DFT results

Task: estimate the r2SCAN+U result for NiCu2O3 (P-1).
Answer: formation energy -0.94 eV per atom

Q: What does r2SCAN+rVV10 give for TaCO4 (Cmmm)?
A: The calculated energy gap is 3.38 eV.